Computed values

At the DFT (r2SCAN) level, an O atom (bonded to 1 In, 1 Ga and 1 Zn; 3.14 Å from the defect) at interstitial H (charge +1; as a hydroxyl; nearest metals Zn at 2.4 Å, Ga at 2.5 Å, Ga at 2.5 Å, In at 2.6 Å and In at 3.0 Å) in amorphous InGaZnO4 with a low mass density of 5.53 g cm⁻³ (remark: such values missed their lab check; a learned potential made the glass) shows a ¹⁷O quadrupole coupling constant (C_Q) of 5.80 MHz and a quadrupolar asymmetry of 0.31.
According to DFT (r2SCAN), an O atom (bonded to 2 In and 2 Zn; 2.80 Å from the defect) at interstitial H (charge -1; as H on metal; nearest metals In at 1.8 Å, In at 2.0 Å, In at 2.9 Å, In at 2.9 Å and In at 3.0 Å) in non-crystalline In-Zn oxide of metal composition In:Zn = 1:1 (remark: such values missed their lab check; a learned potential made the glass; usually not the lowest form at this charge) has a ¹⁷O quadrupole coupling constant (C_Q) of -1.26 MHz and a quadrupolar asymmetry of 0.74.
According to LAK on r2SCAN geometries, an O atom (bonded to 2 In and 2 Zn; 3.29 Å from the defect) at interstitial H (charge +1; as a hydroxyl; nearest metals Zn at 2.4 Å, Zn at 2.4 Å, In at 2.6 Å, Zn at 2.8 Å and Zn at 2.9 Å) in amorphous In-Ga-Zn oxide (In:Ga:Zn = 3:1:1) (remark: such values missed their lab check; a learned potential made the glass) has a ¹⁷O quadrupole coupling constant (C_Q) of -1.62 MHz.
At the HSE06 on r2SCAN geometries level, an O atom (bonded to 2 In and 1 Ga at 1.83 to 2.16 Å) in In-Ga-Zn oxide (amorphous, 2:1:1 metal atomic ratio) (pristine structure from quench run 7) (remark: such values missed their lab check; a learned potential made the glass) shows a ¹⁷O quadrupole coupling constant (C_Q) of 5.57 MHz.